First-principles data

1. orthorhombic Ca3MgSn2 in Ibam, at 300 K: DFT-r2SCAN frequency at which the normalised accumulated lattice thermal conductivity reaches 50% 42 1/cm, frequency at which the normalised accumulated lattice thermal conductivity reaches 90% 178 1/cm